Calculated properties

When Al3B5P5As3 (space group P3m1) is calculated with hybrid DFT (HSE06), the theoretical largest spacing between adjacent energy levels near the Fermi level is 0.309 eV and the theoretical E_LUMO − E_HOMO is 0.309 eV.